ordered Cs0.5Rb1.5S [Pmc2_1, #26] was studied in r²SCAN+rVV10, where its formation energy equals -1.2 eV/atom.
Within r2SCAN, PbCoSc [P6_3/mmc, #194] is found to have a formation energy of -0.2 eV/atom.